First-principles data

Formula	Symmetry	Functional	Remark	Formation energy [eV atom⁻¹]
Ti6InSn	P-6m2	MACE-MPA-0 (machine-learned potential)	-	-0.22
WAl	P4/nmm, no. 129	DFT-PBEsol	-	-0.10
In4AsP3	Pm-3m, no. 221	PET-OMAD-S (machine-learned potential)	-	-0.02
HgIn4As4O	R3m	SevenNet-l3i5+D3(BJ) (machine-learned potential)	-	-0.21
Ru4PtAl5	P4/mmm, no. 123	DFT (LDA)	-	-0.74
W3Ru	Pm-3n, no. 223	DFT-r2SCAN	-	0.11
Co2NiAl2	R3m, no. 160	DFT-r2SCAN	-	-0.34
Ti3AsN	P63/mmc, no. 194	PET-OMat-S (machine-learned potential)	-	-0.96
LiGaTe2	P3m1, no. 156	r²SCAN+rVV10	-	-0.50
BeZn4SSe4	R3m, no. 160	DFT (LDA)	doubtful: it includes the strain energy of another functional's geometry	-0.71
Mg3Ta2NbPt6	Cmmm, no. 65	DFT-PBEsol	-	-0.76
AuPbAs	P3m1, no. 156	RPA@r²SCAN	-	-0.02
K3Rh3TeSe5	Cm, no. 8	DFT-HSE06	-	-0.90
AlB3N3P	Cm, no. 8	PET-OMat-S (machine-learned potential)	-	-0.66
RbK4AuP2	R-3m, no. 166	MS2	doubtful: it includes the strain energy of another functional's geometry	-0.37
Sr2ZnGa3	Cm, no. 8	vdW-DF-cx	doubtful: it includes the strain energy of another functional's geometry	-0.52
CsRbHgGeSe4	I222, no. 23	DFT-r2SCAN	-	-0.84
Cu2GeSeTe2	Cmc21	DFT-PBEsol	-	-0.08
ZrCuSn	P63mc, no. 186	optPBE-vdW	-	-0.37
CsVOBr3Cl	P1, no. 1	r²SCAN+rVV10	-	-1.77
TaNb2Si2	P4/mbm	DFT (LDA)	-	-0.69
Sn3SSe3Te2	P3m1, no. 156	HSE06+D3(BJ)	-	-0.33
TaNb2Cu6In3	Cmmm, no. 65	DFT-PBEsol	-	0.07
NaLuAs2O6	R3	DFT-PBEsol	-	-1.87
BaSrLa2Au8	Immm, no. 71	PET-OMat-S (machine-learned potential)	-	-0.80
AgBSe2	I-42d, no. 122	DFT (LDA)	doubtful: it includes the strain energy of another functional's geometry	-0.02
La2TlO4F	C2/m, no. 12	DFT-r2SCAN	-	-2.87
Zr2TiN	P63/mmc, no. 194	PET-OMAD-S (machine-learned potential)	-	-0.95
BaSrTiNbO6	F-43m	DFT-HSE06	doubtful: it includes the strain energy of another functional's geometry	-3.08
MoRh6Ga	P4/mmm	DFT-PBEsol	-	-0.33
Ta6W4CuRh	I4/mmm, no. 139	r²SCAN+D3(BJ)-ATM	-	-0.11
Cs5CuSb2	R-3m	DFT (LDA)	doubtful: it includes the strain energy of another functional's geometry	-0.38